Simulation summary

Rb₄AuO₄ (space group I4/m, tetragonal) / DFT-r2SCAN / electric field gradient Vzz at Rb 7.10 ×10²¹ V/m² / asymmetry parameter η of the Rb EFG tensor 0.38 / abs(CQ) for Rb 22.9 MHz / highest Rb NQR frequency 11.7 MHz / electric field gradient Vzz at O 12.7 ×10²¹ V/m² / asymmetry parameter η of the O EFG tensor 0.33
Sc7Sn (space group Fm-3m) / DFT-r2SCAN / electric field gradient Vzz at Sn 0.49 ×10²¹ V/m² / asymmetry parameter η of the Sn EFG tensor 0.00
Pr₃Co₁₁B₄ (space group P6/mmm, hexagonal) / DFT-r2SCAN / electric field gradient Vzz at B -0.11 ×10²¹ V/m² / asymmetry parameter η of the B EFG tensor 0.00 / abs(CQ) for B 0.108 MHz / highest B NQR frequency 0.054 MHz
YZrPd2 (space group P4/mmm) / DFT-r2SCAN / electric field gradient Vzz at Y -6.17 ×10²¹ V/m² / asymmetry parameter η of the Y EFG tensor 0.00 / electric field gradient Vzz at Zr 3.30 ×10²¹ V/m² / asymmetry parameter η of the Zr EFG tensor 0.00 / abs(CQ) for Zr 14.1 MHz / highest Zr NQR frequency 4.22 MHz
KH₂F₃ (space group C2/c, monoclinic) / DFT-r2SCAN / electric field gradient Vzz at K 1.80 ×10²¹ V/m² / asymmetry parameter η of the K EFG tensor 0.48 / abs(CQ) for K 2.63 MHz / highest K NQR frequency 1.36 MHz / electric field gradient Vzz at H 1.63 ×10²¹ V/m² / asymmetry parameter η of the H EFG tensor 0.06
NaIn₂CrCl₆ (space group P2₁/c, monoclinic) / r2SCAN+U+rVV10 / electric field gradient Vzz at Na 0.153 ×10²¹ V/m² / asymmetry parameter η of the Na EFG tensor 0.20 / abs(CQ) for Na 0.385 MHz / highest Na NQR frequency 0.194 MHz / electric field gradient Vzz at In 1.90 ×10²¹ V/m² / asymmetry parameter η of the In EFG tensor 0.51
TiNiZn₃ (space group Pm-3m, cubic) / DFT-r2SCAN / electric field gradient Vzz at Ti 3.15 ×10²¹ V/m² / asymmetry parameter η of the Ti EFG tensor 0.00 / abs(CQ) for Ti 18.8 MHz / highest Ti NQR frequency 4.04 MHz / electric field gradient Vzz at Ni 1.36 ×10²¹ V/m² / asymmetry parameter η of the Ni EFG tensor 0.00
NdNi5Sn (space group P63/mmc) / DFT-r2SCAN / electric field gradient Vzz at Sn -10.8 ×10²¹ V/m² / asymmetry parameter η of the Sn EFG tensor 0.00
ZrNi₈Zn₃ (space group P3m1, trigonal) / DFT-r2SCAN / electric field gradient Vzz at Zr -1.94 ×10²¹ V/m² / asymmetry parameter η of the Zr EFG tensor 0.00 / abs(CQ) for Zr 8.27 MHz / highest Zr NQR frequency 2.48 MHz
Ti₆InGe (space group Amm2, orthorhombic) / DFT-r2SCAN / electric field gradient Vzz at In 1.01 ×10²¹ V/m² / asymmetry parameter η of the In EFG tensor 0.05 / abs(CQ) for In 18.8 MHz / highest In NQR frequency 3.13 MHz / electric field gradient Vzz at Ge -1.93 ×10²¹ V/m² / asymmetry parameter η of the Ge EFG tensor 0.85
K₃PaV₂O₈ (space group C2/m, monoclinic) / DFT-r2SCAN / electric field gradient Vzz at V 5.66 ×10²¹ V/m² / asymmetry parameter η of the V EFG tensor 0.20 / abs(CQ) for V 7.12 MHz / highest V NQR frequency 1.52 MHz
GdY2Mg3HgAl2 (space group Amm2) / DFT-r2SCAN / electric field gradient Vzz at Gd -10.1 ×10²¹ V/m² / asymmetry parameter η of the Gd EFG tensor 0.83 / abs(CQ) for Gd 309 MHz / highest Gd NQR frequency 171 MHz / electric field gradient Vzz at Y -5.28 ×10²¹ V/m² / asymmetry parameter η of the Y EFG tensor 0.75